Calculated properties

Compound & Space group & Theory & Remark & Mixing enthalpy with respect to Pa$\bar{3}$ CoS$_{2}$ and Pa$\bar{3}$ CoSe$_{2}$ [meV/atom] \\
\hline
ordered CoSe$_{1.25}$S$_{0.75}$ & R3 & SCAN & doubtful: it includes the strain energy of another functional's geometry & 69.63 \\